Compound & Symmetry & Method & Magnetization M [μ_B/atom] \\
\hline
Fe$_5$Co & P-1 & r2SCAN & 2.5 \\